Relaxed structures from a DFT study of Hf on Ag's site at the coherent twin boundary on (111) in Ag (Fm-3m)

They can include metastable forms, forms that only their symmetry keeps from distorting, and reference structures, such as a clean host or a free molecule. Many lattices were held, and may come from another functional. Learned potentials proposed many of the starting structures, and made any amorphous part.

A periodic cell with the fault and a point defect at one site (167 Ag and 1 Hf atoms), relaxed in r2SCAN:
168
Lattice="8.7106 -5.0291 0 0 10.0582 0 0 0 33.2291" pbc="T T T"
Ag 5.8 -3.348 2.346
Ag 1.452 -0.838 2.346
Ag 0 1.677 2.346
Ag 2.911 1.681 2.346
Ag 7.258 4.191 2.346
Ag 0 6.697 2.346
Ag 4.352 -0.837 2.355
Ag 7.259 -0.842 2.355
Ag 5.81 1.678 2.355
Ag 1.452 4.187 2.355
Ag 4.358 4.193 2.355
Ag 2.901 6.707 2.355
Ag 7.255 -4.189 4.715
Ag 2.896 -1.672 4.729
Ag 5.798 -1.674 4.722
Ag 1.456 0.84 4.715
Ag 4.362 0.845 4.722
Ag 7.261 0.829 4.722
Ag 0 3.344 4.729
Ag 2.912 3.355 4.722
Ag 5.815 3.357 4.729
Ag 1.45 5.858 4.722
Ag 4.349 5.874 4.722
Ag 0 8.377 4.715
Ag 4.349 -2.511 7.103
Ag 7.25 -2.514 7.103
Hf 0 0 7.103
Ag 2.909 0.007 7.103
Ag 5.807 0 7.103
Ag 1.46 2.516 7.103
Ag 4.362 2.518 7.103
Ag 7.262 2.507 7.103
Ag 0 5.022 7.103
Ag 2.904 5.029 7.103
Ag 5.802 5.036 7.103
Ag 1.448 7.536 7.103
Ag 7.255 -4.189 9.49
Ag 2.896 -1.672 9.476
Ag 5.798 -1.674 9.483
Ag 1.456 0.84 9.49
Ag 4.362 0.845 9.483
Ag 7.261 0.829 9.483
Ag 0 3.344 9.476
Ag 2.912 3.355 9.483
Ag 5.815 3.357 9.476
Ag 1.45 5.858 9.483
Ag 4.349 5.874 9.483
Ag 0 8.377 9.49
Ag 5.8 -3.348 11.859
Ag 1.452 -0.838 11.859
Ag 4.352 -0.837 11.85
Ag 7.259 -0.842 11.85
Ag 0 1.677 11.859
Ag 2.911 1.681 11.859
Ag 5.81 1.678 11.85
Ag 1.452 4.187 11.85
Ag 4.358 4.193 11.85
Ag 7.258 4.191 11.859
Ag 0 6.697 11.859
Ag 2.901 6.707 11.85
Ag 4.351 -2.512 14.23
Ag 7.258 -2.514 14.221
Ag 0 0 14.227
Ag 2.904 0.001 14.221
Ag 5.807 0 14.223
Ag 1.453 2.515 14.221
Ag 4.36 2.517 14.23
Ag 7.259 2.513 14.221
Ag 0 5.024 14.23
Ag 2.904 5.029 14.223
Ag 5.806 5.03 14.221
Ag 1.451 7.543 14.221
Ag 7.259 -4.191 16.594
Ag 2.901 -1.675 16.596
Ag 5.808 -1.677 16.595
Ag 1.452 0.838 16.594
Ag 4.355 0.837 16.595
Ag 7.259 0.839 16.595
Ag 0 3.35 16.596
Ag 2.903 3.352 16.595
Ag 5.809 3.354 16.596
Ag 1.452 5.868 16.595
Ag 4.356 5.867 16.595
Ag 0 8.381 16.594
Ag 5.807 -3.353 18.968
Ag 1.451 -0.837 18.969
Ag 4.355 -0.839 18.967
Ag 7.26 -0.838 18.967
Ag 0 1.675 18.969
Ag 2.903 1.676 18.968
Ag 5.806 1.677 18.967
Ag 1.451 4.191 18.967
Ag 4.356 4.19 18.967
Ag 7.26 4.192 18.969
Ag 0 6.706 18.968
Ag 2.905 6.706 18.967
Ag 4.356 -2.515 21.341
Ag 7.259 -2.514 21.34
Ag 0 0 21.344
Ag 2.904 0 21.34
Ag 5.807 0 21.338
Ag 1.452 2.515 21.34
Ag 4.355 2.514 21.341
Ag 7.258 2.514 21.34
Ag 0 5.03 21.341
Ag 2.904 5.029 21.338
Ag 5.806 5.029 21.34
Ag 1.453 7.543 21.34
Ag 7.258 -4.19 23.717
Ag 2.903 -1.676 23.717
Ag 5.808 -1.676 23.717
Ag 1.453 0.839 23.717
Ag 4.356 0.837 23.717
Ag 7.258 0.838 23.717
Ag 0 3.352 23.717
Ag 2.903 3.354 23.717
Ag 5.808 3.353 23.717
Ag 1.453 5.867 23.717
Ag 4.355 5.866 23.717
Ag 0 8.381 23.717
Ag 4.356 -2.515 26.093
Ag 7.259 -2.514 26.094
Ag 0 0 26.09
Ag 2.904 0 26.094
Ag 5.807 0 26.096
Ag 1.452 2.515 26.094
Ag 4.355 2.514 26.093
Ag 7.258 2.514 26.094
Ag 0 5.03 26.093
Ag 2.904 5.029 26.096
Ag 5.806 5.029 26.094
Ag 1.453 7.543 26.094
Ag 5.807 -3.353 28.466
Ag 1.451 -0.837 28.465
Ag 4.355 -0.839 28.467
Ag 7.26 -0.838 28.467
Ag 0 1.675 28.465
Ag 2.903 1.676 28.466
Ag 5.806 1.677 28.467
Ag 1.451 4.191 28.467
Ag 4.356 4.19 28.467
Ag 7.26 4.192 28.465
Ag 0 6.706 28.466
Ag 2.905 6.706 28.467
Ag 7.259 -4.191 30.84
Ag 2.901 -1.675 30.839
Ag 5.808 -1.677 30.84
Ag 1.452 0.838 30.84
Ag 4.355 0.837 30.84
Ag 7.259 0.839 30.84
Ag 0 3.35 30.839
Ag 2.903 3.352 30.84
Ag 5.809 3.354 30.839
Ag 1.452 5.868 30.84
Ag 4.356 5.867 30.84
Ag 0 8.381 30.84
Ag 4.351 -2.512 33.204
Ag 7.258 -2.514 33.213
Ag 0 0 33.208
Ag 2.904 0.001 33.213
Ag 5.807 0 33.211
Ag 1.453 2.515 33.213
Ag 4.36 2.517 33.204
Ag 7.259 2.513 33.213
Ag 0 5.024 33.204
Ag 2.904 5.029 33.211
Ag 5.806 5.03 33.213
Ag 1.451 7.543 33.213

A periodic cell with the fault and a point defect at one site (167 Ag and 1 Hf atoms), relaxed in r2SCAN:
168
Lattice="8.7106 -5.0291 0 0 10.0582 0 0 0 33.2291" pbc="T T T"
Ag 8.706 -3.35 2.346
Ag 5.802 -3.349 2.349
Ag 7.253 -0.836 2.349
Ag 2.908 1.679 2.346
Ag 5.812 1.68 2.349
Ag 4.361 4.194 2.349
Ag 0.001 6.699 2.349
Ag 2.903 6.699 2.349
Ag 1.452 9.215 2.346
Ag 4.353 -0.837 2.351
Ag 1.452 4.188 2.351
Ag 7.261 4.192 2.351
Ag 5.807 -1.677 4.726
Ag 8.708 -1.672 4.726
Hf 1.452 0.838 4.73
Ag 4.36 0.838 4.726
Ag 7.259 0.838 4.725
Ag 8.708 3.348 4.726
Ag 2.906 3.357 4.726
Ag 5.807 3.353 4.726
Ag 1.452 5.868 4.726
Ag 4.355 5.867 4.725
Ag 7.254 5.867 4.726
Ag 2.906 8.377 4.726
Ag 4.36 -2.517 7.106
Ag 7.262 -2.516 7.107
Ag 2.909 -0.003 7.11
Ag 5.812 -0.003 7.106
Ag 1.452 2.521 7.11
Ag 4.352 2.513 7.107
Ag 7.254 2.512 7.106
Ag 0 5.035 7.106
Ag 2.904 5.035 7.106
Ag 5.802 5.026 7.106
Ag 8.705 5.026 7.11
Ag 1.452 7.547 7.107
Ag 5.806 -1.676 9.476
Ag 8.709 -1.672 9.49
Ag 1.452 0.838 9.481
Ag 4.36 0.838 9.49
Ag 7.259 0.838 9.477
Ag 8.708 3.349 9.49
Ag 2.906 3.357 9.49
Ag 5.808 3.353 9.476
Ag 1.452 5.866 9.476
Ag 4.355 5.867 9.477
Ag 7.254 5.867 9.49
Ag 2.906 8.378 9.49
Ag 5.804 -3.35 11.853
Ag 1.452 -0.838 11.852
Ag 4.355 -0.838 11.855
Ag 7.255 -0.837 11.853
Ag 0.001 1.676 11.852
Ag 2.903 1.676 11.852
Ag 5.81 1.679 11.853
Ag 1.452 4.19 11.855
Ag 4.359 4.192 11.853
Ag 7.259 4.191 11.855
Ag 0.001 6.702 11.853
Ag 2.902 6.702 11.853
Ag 4.353 -2.514 14.225
Ag 7.26 -2.515 14.223
Ag 0 0 14.224
Ag 2.903 0 14.224
Ag 5.806 0.001 14.225
Ag 1.452 2.514 14.224
Ag 4.354 2.514 14.223
Ag 7.261 2.515 14.225
Ag -0.001 5.027 14.225
Ag 2.904 5.027 14.225
Ag 5.808 5.031 14.225
Ag 1.452 7.545 14.223
Ag 7.26 -4.191 16.597
Ag 2.903 -1.676 16.597
Ag 5.807 -1.676 16.595
Ag 1.452 0.838 16.594
Ag 4.354 0.838 16.597
Ag 7.259 0.838 16.596
Ag 0 3.352 16.597
Ag 2.903 3.352 16.597
Ag 5.807 3.353 16.595
Ag 1.452 5.867 16.595
Ag 4.355 5.867 16.596
Ag 0 8.383 16.597
Ag 5.808 -3.353 18.968
Ag 1.452 -0.837 18.969
Ag 4.356 -0.839 18.969
Ag 7.259 -0.839 18.968
Ag 0.001 1.676 18.969
Ag 2.902 1.676 18.969
Ag 5.807 1.677 18.968
Ag 1.452 4.192 18.969
Ag 4.355 4.19 18.968
Ag 7.258 4.19 18.969
Ag 0 6.706 18.968
Ag 2.903 6.706 18.968
Ag 4.355 -2.515 21.341
Ag 7.26 -2.515 21.341
Ag -0.001 0 21.341
Ag 2.904 0 21.341
Ag 5.808 0 21.341
Ag 1.452 2.515 21.341
Ag 4.354 2.514 21.341
Ag 7.259 2.514 21.341
Ag -0.001 5.029 21.341
Ag 2.904 5.029 21.341
Ag 5.807 5.03 21.341
Ag 1.452 7.545 21.341
Ag 7.258 -4.191 23.718
Ag 2.904 -1.677 23.718
Ag 5.808 -1.677 23.715
Ag 1.452 0.838 23.713
Ag 4.356 0.838 23.718
Ag 7.259 0.838 23.72
Ag 0 3.354 23.718
Ag 2.903 3.354 23.718
Ag 5.806 3.352 23.715
Ag 1.452 5.868 23.715
Ag 4.355 5.867 23.72
Ag -0.001 8.382 23.718
Ag 4.357 -2.514 26.094
Ag 7.259 -2.515 26.093
Ag 0.002 0.001 26.092
Ag 2.902 0.001 26.092
Ag 5.807 -0.002 26.094
Ag 1.452 2.513 26.092
Ag 4.355 2.514 26.093
Ag 7.258 2.516 26.094
Ag 0.001 5.03 26.094
Ag 2.902 5.03 26.094
Ag 5.807 5.027 26.094
Ag 1.452 7.544 26.093
Ag 5.808 -3.354 28.465
Ag 1.452 -0.839 28.467
Ag 4.353 -0.837 28.464
Ag 7.26 -0.839 28.465
Ag 0 1.677 28.467
Ag 2.904 1.677 28.467
Ag 5.806 1.675 28.465
Ag 1.452 4.188 28.464
Ag 4.354 4.19 28.465
Ag 7.261 4.192 28.464
Ag 0 6.707 28.465
Ag 2.904 6.707 28.465
Ag 7.258 -4.191 30.84
Ag 2.904 -1.677 30.84
Ag 5.803 -1.674 30.83
Ag 1.452 0.838 30.835
Ag 4.356 0.838 30.84
Ag 7.259 0.838 30.835
Ag 0 3.353 30.84
Ag 2.904 3.353 30.84
Ag 5.811 3.355 30.83
Ag 1.452 5.863 30.83
Ag 4.355 5.867 30.835
Ag 0 8.381 30.84
Ag 4.353 -2.514 33.209
Ag 7.252 -2.51 33.201
Ag 0 0 33.204
Ag 2.904 0 33.204
Ag 5.805 0.001 33.209
Ag 1.452 2.515 33.204
Ag 4.362 2.519 33.201
Ag 7.261 2.515 33.209
Ag 0 5.027 33.209
Ag 2.904 5.027 33.209
Ag 5.809 5.03 33.209
Ag 1.452 7.535 33.201

A periodic cell with the fault and a point defect at one site (167 Ag and 1 Hf atoms), relaxed in r2SCAN:
168
Lattice="8.7106 -5.0291 0 0 10.0582 0 0 0 33.2291" pbc="T T T"
Ag 5.807 -3.353 2.354
Ag 8.706 -3.353 2.354
Ag 4.358 -0.842 2.354
Ag 7.259 -0.838 2.354
Hf 2.904 1.676 2.353
Ag 5.812 1.676 2.354
Ag 1.45 4.195 2.354
Ag 4.358 4.195 2.354
Ag 7.259 4.191 2.354
Ag 0 6.705 2.354
Ag 2.904 6.706 2.354
Ag 1.449 9.216 2.354
Ag 2.904 -1.675 4.73
Ag 5.811 -1.679 4.731
Ag 1.448 0.836 4.734
Ag 4.36 0.836 4.734
Ag 7.263 0.836 4.731
Ag 0.001 3.352 4.73
Ag 2.904 3.358 4.734
Ag 5.806 3.352 4.73
Ag 8.706 3.35 4.731
Ag 1.452 5.872 4.731
Ag 4.355 5.872 4.731
Ag 7.255 5.865 4.731
Ag 4.356 -2.513 7.107
Ag 7.26 -2.515 7.107
Ag 2.904 0 7.111
Ag 5.813 -0.003 7.112
Ag 1.452 2.514 7.111
Ag 4.355 2.514 7.111
Ag 7.258 2.514 7.107
Ag 0.001 5.029 7.107
Ag 2.904 5.035 7.112
Ag 5.806 5.029 7.107
Ag 8.705 5.026 7.112
Ag 1.452 7.545 7.107
Ag 7.257 -4.19 9.485
Ag 5.807 -1.678 9.485
Ag 8.71 -1.676 9.483
Ag 1.452 0.838 9.483
Ag 4.355 0.838 9.483
Ag 7.261 0.839 9.485
Ag 2.904 3.353 9.483
Ag 5.808 3.353 9.483
Ag 1.45 5.869 9.485
Ag 4.357 5.869 9.485
Ag 0 8.38 9.485
Ag 2.904 8.381 9.483
Ag 5.807 -3.353 11.858
Ag 1.452 -0.838 11.854
Ag 4.355 -0.838 11.854
Ag 7.258 -0.838 11.853
Ag 0 1.677 11.854
Ag 2.904 1.676 11.854
Ag 5.807 1.677 11.854
Ag 1.452 4.191 11.854
Ag 4.355 4.191 11.854
Ag 7.259 4.191 11.853
Ag 0 6.705 11.858
Ag 2.904 6.705 11.853
Ag 4.354 -2.514 14.226
Ag 7.259 -2.514 14.226
Ag 0.001 0 14.226
Ag 2.904 0.001 14.227
Ag 5.806 0 14.226
Ag 1.453 2.514 14.227
Ag 4.355 2.514 14.227
Ag 7.258 2.515 14.226
Ag 0 5.028 14.226
Ag 2.904 5.028 14.226
Ag 5.807 5.028 14.226
Ag 1.453 7.544 14.226
Ag 7.259 -4.191 16.596
Ag 2.904 -1.677 16.598
Ag 5.807 -1.676 16.596
Ag 1.453 0.839 16.598
Ag 4.355 0.839 16.598
Ag 7.259 0.838 16.596
Ag -0.001 3.353 16.598
Ag 2.904 3.352 16.598
Ag 5.808 3.353 16.598
Ag 1.452 5.867 16.596
Ag 4.355 5.867 16.596
Ag 0 8.382 16.596
Ag 5.807 -3.353 18.969
Ag 1.452 -0.838 18.969
Ag 4.355 -0.838 18.969
Ag 7.259 -0.838 18.969
Ag 0 1.676 18.969
Ag 2.904 1.676 18.969
Ag 5.807 1.676 18.969
Ag 1.452 4.191 18.969
Ag 4.355 4.191 18.969
Ag 7.259 4.191 18.969
Ag 0 6.705 18.969
Ag 2.904 6.705 18.969
Ag 4.355 -2.514 21.34
Ag 7.259 -2.515 21.34
Ag 0 0 21.34
Ag 2.904 0.001 21.339
Ag 5.808 0 21.34
Ag 1.453 2.514 21.339
Ag 4.354 2.514 21.339
Ag 7.259 2.515 21.34
Ag 0 5.029 21.34
Ag 2.904 5.03 21.34
Ag 5.807 5.029 21.34
Ag 1.452 7.544 21.34
Ag 2.904 -1.676 23.714
Ag 5.808 -1.676 23.715
Ag 1.453 0.839 23.714
Ag 4.354 0.839 23.714
Ag 7.259 0.837 23.715
Ag 0 3.352 23.714
Ag 2.904 3.352 23.714
Ag 5.807 3.352 23.714
Ag 8.71 3.353 23.715
Ag 1.453 5.868 23.715
Ag 4.354 5.868 23.715
Ag 7.259 5.866 23.715
Ag 4.355 -2.513 26.09
Ag 7.26 -2.515 26.09
Ag 0.002 0.001 26.09
Ag 2.904 0 26.092
Ag 5.806 0.001 26.09
Ag 1.452 2.515 26.092
Ag 4.356 2.515 26.092
Ag 7.258 2.514 26.09
Ag 0.001 5.029 26.09
Ag 2.904 5.027 26.09
Ag 5.806 5.029 26.09
Ag 1.452 7.545 26.09
Ag 5.807 -3.353 28.459
Ag 1.452 -0.839 28.464
Ag 4.355 -0.839 28.464
Ag 7.256 -0.836 28.456
Ag 0 1.676 28.464
Ag 2.904 1.676 28.46
Ag 5.807 1.676 28.464
Ag 1.451 4.191 28.464
Ag 4.356 4.191 28.464
Ag 7.262 4.193 28.456
Ag 0 6.705 28.459
Ag 2.904 6.702 28.456
Ag 7.26 -4.19 30.834
Ag 5.806 -1.676 30.834
Ag 8.705 -1.673 30.828
Ag 1.451 0.838 30.83
Ag 4.356 0.838 30.83
Ag 7.258 0.839 30.834
Ag 2.904 3.353 30.83
Ag 5.813 3.356 30.828
Ag 1.451 5.866 30.834
Ag 4.356 5.866 30.834
Ag 0.002 8.382 30.834
Ag 2.904 8.375 30.828
Ag 7.255 -2.512 33.205
Ag 0.001 0.001 33.206
Ag 2.904 -0.005 33.201
Ag 5.806 0.001 33.206
Ag 8.707 0.002 33.205
Ag 1.448 2.517 33.201
Ag 4.359 2.517 33.201
Ag 7.263 2.517 33.205
Ag 2.904 5.028 33.206
Ag 5.811 5.031 33.205
Ag 1.452 7.539 33.205
Ag 4.355 7.539 33.205

A periodic cell with the fault and a point defect at one site (167 Ag and 1 Hf atoms), relaxed in r2SCAN:
168
Lattice="8.7106 -5.0291 0 0 10.0582 0 0 0 33.2291" pbc="T T T"
Ag 5.811 -3.355 2.358
Ag 1.456 -0.841 2.363
Ag 4.361 -0.842 2.36
Ag 7.26 -0.832 2.36
Ag 0 1.681 2.363
Ag 2.9 1.674 2.358
Ag 5.801 1.674 2.36
Ag 1.451 4.198 2.36
Ag 4.35 4.187 2.36
Ag 7.255 4.188 2.363
Ag 0 6.71 2.358
Ag 2.91 6.703 2.36
Ag 7.259 -4.191 4.737
Ag 2.911 -1.681 4.738
Ag 5.81 -1.677 4.732
Ag 1.451 0.838 4.737
Ag 4.353 0.836 4.732
Ag 7.258 0.841 4.732
Ag 5.799 3.348 4.738
Ag 0 3.362 4.738
Ag 2.901 3.352 4.732
Ag 1.452 5.87 4.732
Ag 4.358 5.866 4.732
Ag 0 8.382 4.737
Ag 4.361 -2.518 7.116
Ag 7.26 -2.513 7.106
Ag 0 0 7.112
Ag 2.904 -0.001 7.106
Ag 5.807 0 7.111
Ag 1.451 2.516 7.106
Ag 4.35 2.511 7.116
Ag 7.257 2.515 7.106
Ag 0 5.035 7.116
Ag 2.904 5.029 7.111
Ag 5.807 5.028 7.106
Ag 1.453 7.544 7.106
Ag 7.259 -4.191 9.483
Ag 2.904 -1.676 9.483
Ag 5.81 -1.677 9.487
Ag 1.452 0.838 9.483
Ag 4.353 0.836 9.487
Ag 7.258 0.841 9.487
Ag 0 3.353 9.483
Ag 2.901 3.352 9.487
Ag 5.807 3.353 9.483
Ag 1.453 5.87 9.487
Ag 4.357 5.865 9.487
Ag 0 8.381 9.483
Ag 5.807 -3.353 11.857
Ag 1.451 -0.838 11.856
Ag 4.355 -0.84 11.856
Ag 7.26 -0.838 11.856
Ag 0 1.676 11.856
Ag 2.903 1.676 11.857
Ag 5.806 1.678 11.856
Ag 1.45 4.191 11.856
Ag 4.356 4.189 11.856
Ag 7.26 4.191 11.856
Ag 0 6.706 11.857
Ag 2.904 6.707 11.856
Ag 4.355 -2.514 14.229
Ag 7.259 -2.514 14.226
Ag 0 0 14.229
Ag 2.904 0 14.226
Ag 5.807 0 14.223
Ag 1.452 2.515 14.226
Ag 4.356 2.515 14.229
Ag 7.259 2.514 14.226
Ag 0 5.029 14.229
Ag 2.904 5.029 14.223
Ag 5.807 5.029 14.226
Ag 1.452 7.544 14.226
Ag 7.259 -4.191 16.596
Ag 2.902 -1.676 16.597
Ag 5.807 -1.676 16.595
Ag 1.452 0.838 16.596
Ag 4.356 0.838 16.595
Ag 7.258 0.838 16.595
Ag 0 3.351 16.597
Ag 2.903 3.354 16.595
Ag 5.808 3.353 16.597
Ag 1.453 5.867 16.595
Ag 4.355 5.867 16.595
Ag 0 8.381 16.596
Ag 5.805 -3.352 18.964
Ag 1.45 -0.837 18.966
Ag 4.355 -0.838 18.967
Ag 7.259 -0.839 18.967
Ag 0 1.674 18.966
Ag 2.905 1.677 18.964
Ag 5.807 1.677 18.967
Ag 1.451 4.191 18.967
Ag 4.356 4.191 18.967
Ag 7.261 4.192 18.966
Ag 0 6.703 18.964
Ag 2.903 6.706 18.967
Ag 4.355 -2.514 21.338
Ag 7.259 -2.516 21.334
Ag 0 0 21.341
Ag 2.903 0.001 21.334
Ag 5.807 0 21.336
Ag 1.452 2.513 21.334
Ag 4.356 2.515 21.338
Ag 7.26 2.515 21.334
Ag 0 5.028 21.338
Ag 2.904 5.029 21.336
Ag 5.808 5.03 21.334
Ag 1.451 7.544 21.334
Ag 7.258 -4.191 23.714
Ag 2.901 -1.675 23.71
Ag 5.808 -1.677 23.711
Ag 1.452 0.839 23.714
Ag 4.354 0.838 23.711
Ag 7.259 0.839 23.711
Ag 0 3.35 23.71
Ag 2.903 3.352 23.711
Ag 5.81 3.354 23.71
Ag 1.452 5.868 23.711
Ag 4.356 5.867 23.711
Ag 0 8.381 23.714
Ag 4.35 -2.512 26.08
Ag 7.258 -2.514 26.089
Ag 0 0 26.084
Ag 2.904 0.001 26.089
Ag 5.807 0 26.085
Ag 1.453 2.515 26.089
Ag 4.36 2.517 26.08
Ag 7.259 2.514 26.089
Ag 0 5.023 26.08
Ag 2.904 5.029 26.085
Ag 5.806 5.03 26.089
Ag 1.452 7.543 26.089
Ag 5.8 -3.348 28.452
Ag 1.451 -0.838 28.455
Ag 4.353 -0.836 28.46
Ag 7.259 -0.841 28.46
Ag 0 1.676 28.455
Ag 2.911 1.681 28.452
Ag 5.81 1.677 28.46
Ag 1.452 4.188 28.46
Ag 4.358 4.193 28.46
Ag 7.259 4.191 28.455
Ag 0 6.697 28.452
Ag 2.901 6.707 28.46
Ag 7.255 -4.188 30.829
Ag 2.9 -1.674 30.834
Ag 5.801 -1.674 30.832
Ag 1.456 0.841 30.829
Ag 4.361 0.842 30.832
Ag 7.26 0.832 30.832
Ag 0 3.349 30.834
Ag 2.91 3.355 30.832
Ag 5.811 3.355 30.834
Ag 1.451 5.861 30.832
Ag 4.35 5.871 30.832
Ag 0 8.377 30.829
Ag 4.355 -2.515 33.21
Ag 7.257 -2.511 33.211
Hf 0 0 33.211
Ag 2.908 0 33.211
Ag 5.807 0 33.211
Ag 1.454 2.518 33.211
Ag 4.355 2.515 33.21
Ag 7.257 2.511 33.211
Ag 0 5.029 33.21
Ag 2.904 5.029 33.211
Ag 5.803 5.029 33.211
Ag 1.454 7.54 33.211
